crystal  system  method  remark  result
amorphous SiO2  one N2 molecule, at one cell's bottleneck, in a ring of 9 Si and 9 O atoms, centred 2.23 Å from the nearest atom of the undisturbed glass, closest contact N to O 2.60 Å  transition-state theory on r2SCAN+rVV10  not checked against measurements; a learned potential made the glass; uncertain by an order of magnitude or more  log10 permeability coefficient (mol m⁻¹ s⁻¹ Pa⁻¹) for that cell at 25 °C, dilute gas -30.7; log10 permeability coefficient (mol m⁻¹ s⁻¹ Pa⁻¹) for that cell at 200 °C, dilute gas -25.0; log10 permeability coefficient (mol m⁻¹ s⁻¹ Pa⁻¹) for that cell at 400 °C, dilute gas -22.0; log10 permeability coefficient (mol m⁻¹ s⁻¹ Pa⁻¹) for that cell at 900 °C, dilute gas -18.8
P2O5-SiO2 glass with an atomic ratio Si:P of 8:1 (model composition Si32P4O74)  one He atom  transition-state theory on r2SCAN on r2SCAN+rVV10 geometries  not checked against measurements; the glass is a bond-switching model; uncertain by an order of magnitude or more; a real film may be far more permeable  base-10 logarithm of the dilute-gas permeability P in mol/(m s Pa) at 25 °C, median across 5 cells -17.7; base-10 logarithm of the dilute-gas permeability P in mol/(m s Pa) at 200 °C, median across 5 cells -16.0; base-10 logarithm of the dilute-gas permeability P in mol/(m s Pa) at 400 °C, median across 5 cells -15.2; base-10 logarithm of the dilute-gas permeability P in mol/(m s Pa) at 900 °C, median across 5 cells -14.2
amorphous-phase Si4O5N2  one Ar atom  transition-state theory on rev-vdW-DF2 on r2SCAN+rVV10 geometries  not checked against measurements; a learned potential made the glass; uncertain by an order of magnitude or more; a real film may be far more permeable  base-10 logarithm of the dilute-gas permeability P in mol/(m s Pa) at 25 °C, median across 5 cells -50.7; base-10 logarithm of the dilute-gas permeability P in mol/(m s Pa) at 200 °C, median across 5 cells -37.1; base-10 logarithm of the dilute-gas permeability P in mol/(m s Pa) at 400 °C, median across 5 cells -30.2; base-10 logarithm of the dilute-gas permeability P in mol/(m s Pa) at 900 °C, median across 5 cells -23.2
carbon-doped oxide (SiCOH) with two CH3 for every three Si (amorphous Si27C18O45H54 model)  one Cl2 molecule, single-cell bottleneck, center-to-nearest-atom distance 1.81 Å in the pristine glass, closest approach 2.61 Å between Cl and H  transition-state theory on r2SCAN+rVV10  not checked against measurements; the glass is a bond-switching model; for the intact gas, which may also react with the glass; a lower path may be missing; the top is approximate, as no saddle converged; uncertain by an order of magnitude or more; a real film may be far more permeable  log10 permeability coefficient (mol m⁻¹ s⁻¹ Pa⁻¹) for that cell at 200 °C, dilute gas -22.9; log10 permeability coefficient (mol m⁻¹ s⁻¹ Pa⁻¹) for that cell at 400 °C, dilute gas -20.6
Si36O75H6 model of amorphous SiO2 with a 1:6 OH-to-Si ratio  one NH3 molecule, single-cell bottleneck, center-to-nearest-atom distance 0.6 Å in the pristine glass, closest approach 2.01 Å between H and O  transition-state theory on r2SCAN+rVV10  not checked against measurements; the glass is a bond-switching model; may hold only below about 10^-1 Pa; what the saddle joins is unconfirmed; the barrier is only a lower bound for its path; a lower path may be missing; uncertain by an order of magnitude or more; a real film may be far more permeable  log10 permeability coefficient (mol m⁻¹ s⁻¹ Pa⁻¹) for that cell at 25 °C, dilute gas -26.1
C96H54 model of a-C:H at 36 at% H  one triplet O2 molecule, bottleneck of a single cell, C26 ring, center 1.43 Å from nearest unperturbed host atom, min. contact O–H 1.70 Å  transition-state theory on r2SCAN+rVV10  not checked against measurements; the glass is a bond-switching model; the search can miss sites where the gas takes an electron or reacts; uncertain by an order of magnitude or more; a real film may be far more permeable  log10 permeability coefficient (mol m⁻¹ s⁻¹ Pa⁻¹) for that cell at 200 °C, dilute gas -33.7; log10 permeability coefficient (mol m⁻¹ s⁻¹ Pa⁻¹) for that cell at 400 °C, dilute gas -28.2
a-SiCN:H (39 at.% H, Si36N22C28H54)  one NH3 molecule  transition-state theory on r2SCAN+rVV10  not checked against measurements; the glass is a bond-switching model; may hold only below about 10^4 Pa; uncertain by an order of magnitude or more; a real film may be far more permeable; in some cells a lower path may be missing  base-10 logarithm of the dilute-gas permeability P in mol/(m s Pa) at 25 °C, median across 5 cells -20.1
amorphous sp²-bonded BN  one Ne atom  transition-state theory on PBE0-D3(BJ) on r2SCAN+rVV10 geometries  not checked against measurements; the glass is a bond-switching model; uncertain by an order of magnitude or more; a real film may be far more permeable  base-10 logarithm of the dilute-gas permeability P in mol/(m s Pa) at 25 °C, median across 5 cells -43.5; base-10 logarithm of the dilute-gas permeability P in mol/(m s Pa) at 200 °C, median across 5 cells -32.6; base-10 logarithm of the dilute-gas permeability P in mol/(m s Pa) at 400 °C, median across 5 cells -27.0
amorphous SiOCN with 11 at.% H (Si40O40N18C10H14 model)  one HF molecule  transition-state theory on rev-vdW-DF2 on r2SCAN+rVV10 geometries  not checked against measurements; the glass is a bond-switching model; may hold only below about 10^0 Pa; for the intact gas, which may also react with the glass; uncertain by an order of magnitude or more; a real film may be far more permeable; in some cells one of the path's saddles is unconfirmed, so the barrier may be too low, or the gas only turns or shifts at the saddle  base-10 logarithm of the dilute-gas permeability P in mol/(m s Pa) at 25 °C, median across 5 cells -12.6
amorphous hydrogenated silicon carbide (a-SiC:H) containing 42 at.% hydrogen (Si40C44H60 model)  one NO molecule  transition-state theory on r2SCAN+rVV10  not checked against measurements; the glass is a bond-switching model; the search can miss sites where the gas takes an electron or reacts; for the intact gas, which may also react with the glass; uncertain by an order of magnitude or more; a real film may be far more permeable; in some cells the gas is partly an ion, which semilocal DFT favours, or the barrier is only a lower bound for its path, or a lower path may be missing, or what the saddle joins is unconfirmed, or the top is approximate, as no saddle converged  base-10 logarithm of the dilute-gas permeability P in mol/(m s Pa) at 25 °C, median across 5 cells -38.1; base-10 logarithm of the dilute-gas permeability P in mol/(m s Pa) at 200 °C, median across 5 cells -29.9; base-10 logarithm of the dilute-gas permeability P in mol/(m s Pa) at 400 °C, median across 5 cells -25.7
Si28B6P4O75 glass (a borophosphosilicate with Si, B and P in the atomic proportions 14:3:2)  one H2O molecule, at the diffusion bottleneck of one supercell, ring containing 8 Si, 2 B, 1 P and 11 O, centred 2.04 Å from the nearest atom of the undistorted network, closest approach H···O 1.58 Å  transition-state theory on r2SCAN+rVV10  not checked against measurements; the glass is a bond-switching model; a lower path may be missing; uncertain by an order of magnitude or more; a real film may be far more permeable  log10 permeability coefficient (mol m⁻¹ s⁻¹ Pa⁻¹) for that cell at 200 °C, dilute gas -18.5; log10 permeability coefficient (mol m⁻¹ s⁻¹ Pa⁻¹) for that cell at 400 °C, dilute gas -17.8; log10 permeability coefficient (mol m⁻¹ s⁻¹ Pa⁻¹) for that cell at 900 °C, dilute gas -16.8
hydrogenated amorphous silicon nitride (SiN:H) with 20% H (modelled as Si44N62H26)  one NO molecule  transition-state theory on r2SCAN on r2SCAN+rVV10 geometries  not checked against measurements; the glass is a bond-switching model; the search can miss sites where the gas takes an electron or reacts; for the intact gas, which may also react with the glass; uncertain by an order of magnitude or more; a real film may be far more permeable; in some cells the gas is partly an ion, which semilocal DFT favours, or the gas reacts beyond the saddle, or some of the gas's spin passes to the glass  base-10 logarithm of the dilute-gas permeability P in mol/(m s Pa) at 25 °C, median across 5 cells -53.4; base-10 logarithm of the dilute-gas permeability P in mol/(m s Pa) at 200 °C, median across 5 cells -39.6; base-10 logarithm of the dilute-gas permeability P in mol/(m s Pa) at 400 °C, median across 5 cells -32.6
Si32C16O48H32 supercell representing OSG (SiCOH) with one CH2 bridge per three oxygen bridges  one HCl molecule, single-cell bottleneck, center-to-nearest-atom distance 2.03 Å in the pristine glass, closest approach 1.89 Å between H and O  transition-state theory on r2SCAN+rVV10  not checked against measurements; the glass is a bond-switching model; what the saddle joins is unconfirmed; the barrier is only a lower bound for its path; uncertain by an order of magnitude or more; a real film may be far more permeable  log10 permeability coefficient (mol m⁻¹ s⁻¹ Pa⁻¹) for that cell at 200 °C, dilute gas -18.0; log10 permeability coefficient (mol m⁻¹ s⁻¹ Pa⁻¹) for that cell at 400 °C, dilute gas -17.1
amorphous SiBCN with 8 at.% H (Si28B24N54C8H10 model)  one triplet O2 molecule  transition-state theory on r2SCAN+rVV10  not checked against measurements; the glass is a bond-switching model; the search can miss sites where the gas takes an electron or reacts; may hold only below about 10^5 Pa; for the intact gas, which may also react with the glass; may be too low, as a cell with no path isn't counted; uncertain by an order of magnitude or more; a real film may be far more permeable; in some cells another electronic state may be lower, or the gas reacts beyond the saddle, or counted from a lower form of the glass, or the gas is partly an ion, which semilocal DFT favours, or some of the gas's spin passes to the glass  base-10 logarithm of the dilute-gas permeability P in mol/(m s Pa) at 25 °C, median across 4 cells -33.8
Si22C22O33H66 supercell representing low-k OSG (SiCOH) with one terminal methyl per Si  one CO2 molecule, single-cell bottleneck, center-to-nearest-atom distance 1.13 Å in the pristine glass, closest approach 2.30 Å between O and H  transition-state theory on r2SCAN+rVV10  not checked against measurements; the glass is a bond-switching model; uncertain by an order of magnitude or more; a real film may be far more permeable  log10 permeability coefficient (mol m⁻¹ s⁻¹ Pa⁻¹) for that cell at 25 °C, dilute gas -22.5; log10 permeability coefficient (mol m⁻¹ s⁻¹ Pa⁻¹) for that cell at 200 °C, dilute gas -19.9; log10 permeability coefficient (mol m⁻¹ s⁻¹ Pa⁻¹) for that cell at 400 °C, dilute gas -18.5
H-free amorphous silicon oxycarbide with 9 at.% C (Si42C10O64 model)  one CO2 molecule, single-cell bottleneck in a ring containing 7 silicon and 7 oxygen atoms, center-to-nearest-atom distance 2.27 Å in the pristine glass, closest approach 2.43 Å between C and O  transition-state theory on r2SCAN+rVV10  not checked against measurements; the glass is a bond-switching model; may hold only below about 10^3 Pa; for the intact gas, which may also react with the glass; uncertain by an order of magnitude or more; a real film may be far more permeable  log10 permeability coefficient (mol m⁻¹ s⁻¹ Pa⁻¹) for that cell at 25 °C, dilute gas -27.9